Simulation summary

Q: What does r2SCAN+rVV10 give for a surface Si atom (bonded to 3 Si, and to C of the adsorbate; 1.1 Å below the adsorbate-free surface's top heavy atom) beside intact adsorbed acetic acid on clean silicon (111) surface with its 2×2 adatom–rest-atom reconstruction (surface concentration Γ = 0.65 nm⁻²) (remark: the real surface's full reconstruction is left out; at best metastable, as a reacted form is lower; a bond of the surface opens)?
A: The shortest Si-Si bond distance is 2.33 angstrom, the upper end of the Si–Si bond-length range is 2.35 angstrom and the r(Si_surf–C_ads) is 1.97 angstrom.

Q: What does r2SCAN+rVV10 give for a surface Si atom (bonded to 2 Si and Ge, and to F of the adsorbate; 3.3 Å below the adsorbate-free surface's top heavy atom) beside reacted ClF3 (split into Cl (on Si) and 3 × F (on Si)) on Si0.5Ge0.5(100)-(2×1), with one Cl on each dimer atom (coverage 0.82 per nm²) (remark: one random arrangement of the alloy; other products may be lower)?
A: The shortest Si-Si bond distance is 2.35 angstrom, the upper end of the Si–Si bond-length range is 2.42 angstrom, the Si–Ge bond length is 2.39 angstrom and the r(Si_surf–F_ads) is 1.60 angstrom.